When PSeBr in R3m, #160 is calculated with rev-vdW-DF2, the ρ is 4.367 g/cm^3, the mean NN distance is 2.601 angstrom, the length of lattice vector a is 3.651 angstrom, the length of lattice vector c is 18.76 angstrom and the ⟨d_NN⟩ (P site, 6-fold coordination) is 2.640 angstrom. We ran DFT (PBEsol) on TaAgCo₄ in F-43m, #216 and found that its ρ is 11.96 g/cm^3, its mean NN distance is 2.477 angstrom, its length of lattice vector a is 6.628 angstrom and its ⟨d_NN⟩ (Ag site, 16-fold coordination) is 2.778 angstrom. We ran r2SCAN meta-GGA on CdIrF6 in R-3 and found that its ρ is 6.223 g/cm^3. We ran r2SCAN meta-GGA on Pt₄Pd₆LiZn in I4/mmm, #139 and found that its ρ is 14.24 g/cm^3, its mean NN distance is 2.678 angstrom, its length of lattice vector a is 3.927 angstrom, its length of lattice vector c is 22.56 angstrom and its ⟨d_NN⟩ (Zn site, 12-fold coordination) is 2.655 angstrom.